formula & case & theory & remark & energy of the +1/0 transition level relative to the valence-band edge of In$_{0.5}$Ga$_{0.5}$As [eV] \\
\hline
V_In near the Al$_2$O$_3$/In$_{0.5}$Ga$_{0.5}$As(001) interface (As-terminated In$_{0.5}$Ga$_{0.5}$As) & d = 5.4 Å from interface 2 into In$_{0.5}$Ga$_{0.5}$As, bottom As-terminated (001) face of In$_{0.5}$Ga$_{0.5}$As facing Al$_2$O$_3$, 4-fold As coordination & r²SCAN & one site in one model; a metastable level in HSE06; the defect moves or rebonds away from this site; the same calculation in HSE06 missed its lab check & 0.17 \\